Calculated properties

ordered Hf0.125Ti0.875Si [Pm, No. 6], ε_biax = -4.5% in the (001) plane, all other strains zero
functional: rev-vdW-DF2
DOS within ~0.4 eV of EF: 0.358 states/eV per atom

TiNb2Mo3N6 [P3m1, No. 156]
functional: GGA-PBEsol
DOS within ~0.4 eV of EF: 0.414 states/eV per atom

ordered In1.5Al1.5N2P [Cm, No. 8]
functional: GGA-PBEsol
DOS within ~0.4 eV of EF: 0.080 states/eV per atom

ordered Hf0.6Zr0.4STe [P3m1, No. 156]
functional: DFT-LDA
remark: doubtful
DOS within ~0.4 eV of EF: 0.234 states/eV per atom